optB88-vdW predicts that Sr2In2AlPb [P3m1] has a density of states within about 0.2 eV of the Fermi energy of 0.563 states/eV per atom. PBEsol predicts that NbWO5 [I4mm] (under 8 GPa pressure) has a density of states within about 0.2 eV of the Fermi energy of 0.251 states/eV per atom.